Calculated properties

PBE predicts that PtCo3SiS2 (space group R-3m) (at 20 GPa) has a density of states within about 0.2 eV of the Fermi energy of 0.822 states/eV per atom, a spin polarisation of the electronic states near the Fermi level of 12.04 % and a highest spin magnetic moment among all atomic sites of 0.497 Bohr magnetons.

PBEsol gives Mn6GaAl (space group Cmmm) (+2.4% biaxial strain in the (001) plane) a density of states within about 0.2 eV of the Fermi energy of 0.891 states/eV per atom, a spin polarisation of the electronic states near the Fermi level of -51.33 %, a highest spin magnetic moment among all atomic sites of 2.658 Bohr magnetons and an average in-plane stress (σxx + σyy)/2 (tensile > 0) of 6.943 GPa.

PBE gives AlB2 (space group P6/mmm) a density of states within about 0.2 eV of the Fermi energy of 0.126 states/eV per atom.

PBEsol predicts that B2 MgAg ((111) plane strained biaxially by +0.75%) has a density of states within about 0.2 eV of the Fermi energy of 0.288 states/eV per atom, a mean Fermi speed of 12.83 10⁵ m/s, a strain-induced change in total energy of 1.077 meV/atom and an average in-plane stress (σxx + σyy)/2 (tensile > 0) of 1.291 GPa.